Calculated properties

Crystal & Space group & Case & Functional & Thin-film refractive index (n) at λ = 1266 nm & Optical constant k of the film at 1266 nm \\
\hline
monoclinic TiMoP₃O₁₂ & Cc & gap: HSE06, wavelength: 1266, pitch: 570, height: 632 & r2SCAN with the gap of HSE06, with independent particles & 1.94 & 0.00 \\